Calculations on cubic Co (space group Fm-3m) with GGA-PBE yield a net magnetization of 1.6 μB per atom. In experiments on it, the saturation moment per atom is 1.7 μB (fcc, bulk phase value).
With RPBE, we obtain for TiVMo2O8 (space group P-1) a net magnetization of 0.1 μB per atom.
With DFT-LDA, we obtain for trigonal Ti2MnFe9N3 (space group P-3m1) a net magnetization of 0.4 μB per atom.
Calculations on a (001) surface slab of Co2CuAl (slab thickness of about 8 Å, surface indexed in the ordered cell) with GGA-PBEsol yield a net magnetization of 0.6 μB per atom.
With GGA-PBEsol, we obtain for the (110) surface of Fe2CoNi (space group P4/mmm) (6.1 Å film) a net magnetization of 2.0 μB per atom.
Calculations on a (001)-oriented surface of monoclinic HfVO4 (space group P2_1) (d_slab = 14.9 Å) with vdW-DF-cx yield a net magnetization of 0.2 μB per atom.
Calculations on a (010)-oriented surface of orthorhombic RbCuBr3 (space group Pbcn) (d_slab = 6.1 Å) with r²SCAN (remark: not the ground state) yield a net magnetization of 0.2 μB per atom.
Calculations on a (11-20)-oriented surface of L11 NiCu (space group R-3m) (d_slab = 3.7 Å) with r²SCAN yield a net magnetization of 0.4 μB per atom.
With WC, we obtain for a (100)-oriented surface of orthorhombic Fe3NiP2 (space group Pmn2_1) (d_slab = 7.0 Å) a net magnetization of 0.9 μB per atom.
With GGA-PBE, we obtain for tetragonal MnPtNi6 (space group P4/mmm) a net magnetization of 0.9 μB per atom.
With GGA-PBEsol, we obtain for cubic TaMn2Al (space group Fm-3m) a net magnetization of 0.5 μB per atom.
Calculations on a (11-20)-oriented surface of rhombohedral MnNiTe2 (space group R-3m) (d_slab = 3.8 Å) with GGA-PBEsol (remark: doubtful) yield a net magnetization of 0.8 μB per atom.